Computed values

crystal	symmetry	case	theory	result
Yb3Pd4	R-3, No. 148	tantalum substitutional on ytterbium (Ta_{Yb}), site fraction 1/12	HSE06 hybrid DFT	density of states within about 0.4 eV of the Fermi level 0.524 states/eV per atom
Mg3Y2Cu	R-3m, No. 166	-	r2SCAN meta-GGA	lattice constant a 5.856 Å; lattice constant c 14.10 Å